First-principles data

According to a collision-limit estimate on r2SCAN-D4//PBE0-D3(BJ), the gas-phase reaction Se(OSiMe3)2 → Se(OSiMe3) + OSiMe3 (remark: not checked against measurements) has a log10 k∞ (s⁻¹), upper bound, 200 °C of -10.6, a log10 k∞ (s⁻¹), upper bound, 300 °C of -5.2 and a log10 k∞ (s⁻¹), upper bound, 400 °C of -1.4.
At the HISS level, one N atom replacing one O atom in amorphous In-Ga-Zn oxide (In:Ga:Zn atomic ratio 1:3:2) (O site coordinated by two Ga (1.84, 2.01 Å) and two Zn (1.98, 2.16 Å) in the pristine host) (remark: a learned potential made the glass; not checked against measurements, and a related check on crystals missed; one site in one model) shows a reaction energy Er for occupying the vacant O site from ½N2 (charge state going from 0 to -1, electron chemical potential at the CBM, negative if downhill) of -1.21 eV and a reaction energy Er for occupying the vacant O site from ½N2 (charge state going from +2 to -1, electron chemical potential at the CBM, negative if downhill) of -1.74 eV.
According to scalar-relativistic LDA, an isolated system of one neutral lithium atom and one neutral manganese atom (ΔE = E_pair − ΣE_atom, lowest electronic state identified) (remark: not checked against measurements) has an interaction energy ΔE_int at 0.7 Å of 62.71 eV, an interaction energy ΔE_int at 0.8 Å of 37.22 eV, an interaction energy ΔE_int at 0.9 Å of 22.10 eV, an interaction energy ΔE_int at 1 Å of 13.40 eV, an interaction energy ΔE_int at 1.1 Å of 8.513 eV and an interaction energy ΔE_int at 1.2 Å of 5.814 eV.
At the r2SCAN+rVV10 level, a 5-layer stack of BN in Ab Bc Cb Bc Ca stacking (sites lettered from the bottom, anions in capitals) shows an interlayer spacing between layers 1 and 2 from the bottom (nearest atomic planes) of 3.278 Å, an interlayer spacing between layers 2 and 3 from the bottom (nearest atomic planes) of 3.272 Å, an interlayer spacing between layers 3 and 4 from the bottom (nearest atomic planes) of 3.269 Å and an interlayer spacing between layers 4 and 5 from the bottom (nearest atomic planes) of 3.275 Å.
At the HSE06 on r2SCAN geometries level, a Ga atom (bonded to 5 O; 3.55 Å from the defect) at interstitial H (charge -1; as H on metal; nearest metals In at 1.8 Å, In at 2.0 Å, In at 3.0 Å, Ga at 3.0 Å and Zn at 3.2 Å) in amorphous In-Ga-Zn oxide (In:Ga:Zn = 2:1:2) (remark: such values missed their lab check; a learned potential made the glass; usually not the lowest form at this charge) shows a ⁷¹Ga quadrupolar coupling constant C_Q of 12.5 MHz.
At the optB88-vdW//rev-vdW-DF2 level, Pt(111) slab with a CN adsorbate layer (in-plane cell area 1.29 nm²) shows an adsorbate formation energy, averaged over all adsorbates at 0.8/nm², with respect to CH4(g), NH3(g) and H2(g) of 2.63 eV, an adsorbate formation energy, averaged over all adsorbates at 3.1/nm², with respect to CH4(g), NH3(g) and H2(g) of 2.74 eV, an adsorbate formation energy, averaged over all adsorbates at 4.7/nm², with respect to CH4(g), NH3(g) and H2(g) of 2.77 eV, an adsorbate formation energy, averaged over all adsorbates at 6.2/nm², with respect to CH4(g), NH3(g) and H2(g) of 2.84 eV, an adsorbate formation energy, averaged over all adsorbates at 7.8/nm², with respect to CH4(g), NH3(g) and H2(g) of 2.93 eV and an adsorbate formation energy, averaged over all adsorbates at 9.3/nm², with respect to CH4(g), NH3(g) and H2(g) of 3.01 eV.
At the B3LYP-D4/C-PCM level, the intermediate in the aqueous cleavage of the Ga-O bond of Ga(OH)2(H2O)-OZn(OH)(H2O)2 (a cluster model of an oxide of In, Ga, Zn or Sn, such as IGZO or ITO) by H2O2 (keeping its O-O bond) (3 further explicit waters, etchant at 1 mol/L, a path on which the metal first binds the new group; at this point: with the bond whole and a new group other than water on the metal) shows a r(Ga–O_leaving) of 1.883 Å.
According to RPBE on rescaled r2SCAN geometries, a freestanding (0001) thin film (t = 1.75 nm) of hexagonal molybdenum monophosphide in P-6m2, #187 (11 atomic planes, top and bottom surfaces terminated by phosphorus) has a N(EF) of 0.539 states/(eV atom).
At the r2SCAN level, β′-MgAg (remark: not checked against measurements) shows a total Fermi surface area, summed over both spins of 33.1 Å⁻², an average Fermi velocity of 14.0 ×10⁵ m/s and a N(EF) of 0.271 states/(eV atom).
According to r2SCAN, a Ga atom (bonded to 4 O; to 5 O without the defect; 2.44 Å from the defect) at an O vacancy (charge +2; the missing O was bonded to 4 Ga; nearest metals Ga at 1.9 Å, Ga at 2.1 Å, Ga at 2.4 Å, Ga at 2.6 Å and Ga at 3.1 Å) in Ga2O3 in the amorphous state (remark: such values missed their lab check; a learned potential made the glass) has a ⁷¹Ga quadrupolar coupling constant C_Q of 14.2 MHz and a quadrupole asymmetry parameter η of 0.38.
According to HSE06 on r2SCAN geometries, an O atom (bonded to 2 In, 1 Ga and 1 Zn; 2.71 Å from the defect) at an O vacancy holding one H (charge +1; as H on metal; the missing O was bonded to 1 In and 2 Zn; nearest metals Zn at 2.0 Å, In at 2.1 Å, Zn at 2.3 Å, Ga at 2.8 Å and Ga at 3.0 Å) in InGaZnO4 in the amorphous state (remark: such values missed their lab check; a learned potential made the glass) has a ¹⁷O C_Q of 2.56 MHz.
At the harmonic transition-state theory on r2SCAN+rVV10//rev-vdW-DF2 level, the dissociation of adsorbed PO into adsorbed O and P on Al/Ni-terminated NiAl(110) (remark: the same calculation in rev-vdW-DF2 missed its lab check on barriers) shows a log10 of the forward rate coefficient in s⁻¹ at 200 °C of 10.9, a log10 of the forward rate coefficient in s⁻¹ at 300 °C of 11.2, a log10 of the forward rate coefficient in s⁻¹ at 400 °C of 11.4 and a common logarithm of the rate constant of the back reaction in s⁻¹ per site, at 300 °C and unit coverages of 2.9.
According to r2SCAN, Si diffusing by the vacancy mechanism in cubic hafnium(III) nitride in Fm-3m, #225 (occupying the Hf lattice site, associated with a missing Hf atom) (remark: this method missed its lab check) has an extrinsic diffusion activation energy (fixed vacancy concentration) of 3.59 eV.
According to optB88-vdW//rev-vdW-DF2, the dissociation of adsorbed MoNCl4 into adsorbed MoNCl3 and Cl on Mo/N-terminated β-Mo2N(001) (remark: this method puts whole depositions too far uphill) has a reaction energy E_rxn, non-interacting separate adsorbates of -1.09 eV.
According to ωB97X-D3(BJ), gaseous CHBrI2⁺ (doublet, rearranged, cation of: bromodiiodomethane) has a C Hirshfeld charge of -0.07 e, a H Hirshfeld charge of 0.10 e, a Br Hirshfeld charge of 0.13 e, a net charge on each I atom from Hirshfeld population analysis of 0.42 e, a Hirshfeld atomic spin population of carbon of 0.02 and a Hirshfeld atomic spin population of hydrogen of 0.00.
At the ωB97M-V/SMD//B3LYP-D4 level, the aqueous silicon nitride etch step in which water breaks the Si-N bond of the model cluster Si(NH2)3-NH2 with the help of ethylene diamine (associative pathway, 3 additional explicit waters, etchant concentration 1 mol/L) (remark: this method missed its lab check; ωB97M-V's Si-N barriers are far below those from measured etch rates) shows a ΔE‡_elec(gas) contribution to ΔG‡ (25 °C) of -21.2 kJ/mol, an implicit solvation contribution to the free energy barrier at 25 °C of 11.8 kJ/mol, a vibrational zero-point term in the activation Gibbs energy at T = 25 °C of 11.1 kJ/mol, a thermal enthalpy component of the free energy barrier at 25 °C of -7.1 kJ/mol and a −TΔS‡ at 25 °C of 66.2 kJ/mol.
At the RPBE + transition-state theory with r2SCAN vibrations level, the Al vacancy on Al/Ru-terminated Os2Al3-type Ru2Al3(112) (ideal cut, lowest-energy termination) (remark: the same calculation in r2SCAN missed its lab check on pure metals' adatoms; this ideal face wouldn't be stable in equilibrium; uses lower magnetic states in which it wasn't relaxed) shows a log10 D_defect (cm²/s) at 300 °C, ⊥ [-110] of -16.5, a log₁₀ δD (surface mass transport, cm³/s, 100 °C, across [-110], stoichiometric) of -46.2, a log₁₀ δD (surface mass transport, cm³/s, 300 °C, across [-110], stoichiometric) of -33.0 and a log₁₀ δD (surface mass transport, cm³/s, 400 °C, across [-110], stoichiometric) of -29.3.
According to r2SCAN+rVV10, dichlorobis(cyclopentadienyl)hafnium adsorbed on a full inhibitor layer of acetylacetone (enol) (bound by Hacac + OH* → C5H7O2* + H2O; 3.3 per nm²), less one molecule per cell, on non-crystalline HfO2 with 6.7 surface OH groups per square nanometer (A = 1.19 nm² per cell) (remark: one patch of a glass that a learned potential made) has a closest approach of the molecule's Cl to any inhibitor H atom of 2.79 Å, a h(Hf) of the precursor above the uppermost heavy atom of the unperturbed layer of 2.2 Å and a Bader net charge of the adsorbate of 0.00 e.
At the HSE06 at r2SCAN's lattice level, substitutional C neighboring substitutional Te in elemental silicon (q = +1, C3v) shows a ⟨d(C–Si)⟩ (defect C, 3 neighbors, 64-site cell, 1 k-point) of 1.926 Å.
At the r2SCAN-D4//ωB97X-D3(BJ) level, the splitting of a free IrClBr3 molecule into neutral IrClBr2 and Br fragments (remark: not checked against measurements; a ground state's spin is unsure) shows a bond cleavage energy at 0 K of 2.00 eV.
According to r2SCAN-D4/SMD//B3LYP-D4, the attack of HF(aq) that breaks the Si–N bond of SiH(OH)2-NHSiH3 (a cluster representing silicon nitride) (associative pathway, 3 additional explicit waters, etchant concentration 1 mol/L) (remark: this method missed its lab check) has a free energy of the pre-reaction complex with respect to the isolated reactants at 25 °C of 17.1 kJ/mol, a Gibbs energy of activation Δ‡G for TS1 measured from the isolated reactants (formation of the Si-F bond, 25 °C) of 44.6 kJ/mol, a ΔG(INT) vs. separated reactants (adduct, 25 °C) of -17.6 kJ/mol, a G_rel(TS2) at 25 °C (Si–N bond rupture, isolated reactants = 0) of -10.4 kJ/mol and a relative Gibbs energy of the post-reaction complex (25 °C, separated reactants as zero) of -45.3 kJ/mol.
According to transition-state theory on r2SCAN-D4//PBE0-D3(BJ), the gas-phase reaction TiCp(NMe2)3 + NH3 → Ti(NH2)(NMe2)3 + CpH (remark: not checked against measurements; the barrier from the reactants' complex may be much higher) has a log10 of the pseudo-first-order rate constant in s⁻¹ at 100 Pa of co-reactant and 200 °C of -7.4, a log10 of the pseudo-first-order rate constant in s⁻¹ at 100 Pa of co-reactant and 300 °C of -5.7 and a log10 of the pseudo-first-order rate constant in s⁻¹ at 100 Pa of co-reactant and 400 °C of -4.4.
At the r2SCAN level, fcc Rh(111) / ≈5 Å melt-quenched a-TiN / fcc Rh(111) (mean of 3 small samples, listed from the bottom up, close-packed rows parallel, the two leads aligned) (remark: this method missed its lab check; a learned potential made the glass; the film has reacted with the leads) shows a rigid W_sep at the weakest rigid cut of 3.55 J m⁻² and a relaxed separation work at the cut weakest under rigid separation of 2.70 J m⁻².
At the CCSD(T)//ωB97X-D3(BJ) level, the reaction ReOCl3(g) + e⁻ → ReOCl2⁺(g) + Cl⁻(g) + e⁻ (remark: not checked against measurements; some of this molecule's thresholds have a large triples correction; a ground state's spin is unsure) shows a thermochemical threshold at 0 K of 8.55 eV.